Computed values

* Eu$_{2}$ORb$_{2}$Te$_{2}$ (I4/mmm, No. 139): r²SCAN+rVV10 density 5.46 g/cm³, energy above competing phases 40 meV/atom, cohesive energy 3.97 eV/atom, states at Fermi level 0.05 per eV per atom
* Cl$_{5}$FeOZn$_{2}$ (Pmm2, No. 25): r²SCAN+U+rVV10 density 3.15 g/cm³, energy above competing phases 28 meV/atom
* famatinite Cu$_{3}$S$_{4}$Sb: r2SCAN density 4.72 g/cm³, energy above competing phases 15 meV/atom, cohesive energy 3.57 eV/atom [measured: density = 4.52 g/cm³ (famatinite, given as specific gravity)]
* Sr4C2Cl5 (Immm): r²SCAN+rVV10 density 3.23 g/cm³, energy above competing phases 55 meV/atom, cohesive energy 4.73 eV/atom, states at Fermi level 0.17 per eV per atom
* Mn$_{2}$O$_{4}$Si (Fd$\bar{3}$m, No. 227): r²SCAN+U density 4.57 g/cm³ [measured: Mn2O4Si (tephroite, Pnma): density = 4.1 g/cm³]
* Cu$_{2}$Ge$_{3}$Li$_{4}$Ni$_{3}$ (P3m1, No. 156): r2SCAN density 6.44 g/cm³, energy above competing phases 56 meV/atom, cohesive energy 3.58 eV/atom, states at Fermi level 0.38 per eV per atom
* Ta$_{3}$U (Fm$\bar{3}$m, No. 225): r2SCAN density 17.08 g/cm³, energy above competing phases 192 meV/atom, cohesive energy 7.15 eV/atom, states at Fermi level 0.91 per eV per atom
* NaBaTeF (P4/nmm): r²SCAN+rVV10 density 4.70 g/cm³, energy above competing phases 22 meV/atom, cohesive energy 4.21 eV/atom
* Au$_{3}$In (Pm$\bar{3}$m, No. 221): r2SCAN density 15.93 g/cm³, energy above competing phases 25 meV/atom, cohesive energy 3.28 eV/atom, states at Fermi level 0.30 per eV per atom
* BBrMg$_{3}$O$_{4}$ (R3m, No. 160): PBE density 2.30 g/cm³, energy above competing phases 191 meV/atom, cohesive energy 5.01 eV/atom
* Y2GeIBr (P3m1): r²SCAN+rVV10 density 4.95 g/cm³, energy above competing phases 3 meV/atom, cohesive energy 4.71 eV/atom
* inverse spinel Fe$_{2}$NiO$_{4}$ (Imma, No. 74): r²SCAN+U density 5.34 g/cm³, energy above competing phases -29 meV/atom [measured: Fe2NiO4 (inverse spinel, Fd-3m): density = 5.37 g/cm³ (298 K, X-ray density)]
* C$_{2}$N$_{4}$Se$_{2}$ (C2/m, No. 12): r²SCAN+D4 density 3.05 g/cm³, energy above competing phases 512 meV/atom
* Ba$_{2}$CrO$_{6}$Os (P6$_{3}$mc, No. 186): r2SCAN density 7.57 g/cm³, energy above competing phases -38 meV/atom, cohesive energy 5.68 eV/atom
* BaCoF$_{4}$ (I4$_{1}$/a, No. 88): r²SCAN+U density 4.51 g/cm³ [measured: BaCoF4 (Cmc21): density = 4.98 g/cm³ (single crystal)]
* Cu$_{2}$KSe$_{4}$V (Pma2, No. 28): r²SCAN+rVV10 density 4.29 g/cm³, energy above competing phases 20 meV/atom, cohesive energy 3.90 eV/atom
* RbPdAuCl4 (P4/mmm): r2SCAN density 3.80 g/cm³, energy above competing phases 192 meV/atom, cohesive energy 2.79 eV/atom, states at Fermi level 0.16 per eV per atom
* CdF$_{3}$Li (R3c, No. 161): r²SCAN+D4 density 5.18 g/cm³
* CuNaSe$_{3}$Ti (Cmcm, No. 63): r2SCAN density 4.99 g/cm³, cohesive energy 3.93 eV/atom, states at Fermi level 0.12 per eV per atom
* Au$_{2}$PbS$_{2}$ (P2$_{1}$/c, No. 14): r²SCAN+rVV10 density 9.22 g/cm³, energy above competing phases 10 meV/atom, cohesive energy 3.67 eV/atom
* Ca$_{4}$Co$_{3}$H$_{12}$ (Im$\bar{3}$m, No. 229): r2SCAN density 3.35 g/cm³, energy above competing phases 8 meV/atom, cohesive energy 3.20 eV/atom, states at Fermi level 0.08 per eV per atom
* Lu$_{3}$NSn (Pm$\bar{3}$m, No. 221): PBE density 10.72 g/cm³, cohesive energy 5.17 eV/atom, states at Fermi level 0.63 per eV per atom
* CuS$_{2}$Sc (P3m1, No. 156): PBE density 3.90 g/cm³, energy above competing phases -28 meV/atom, cohesive energy 4.74 eV/atom
* NaAl(CO3)2 (R-3c): r2SCAN density 2.88 g/cm³, cohesive energy 5.78 eV/atom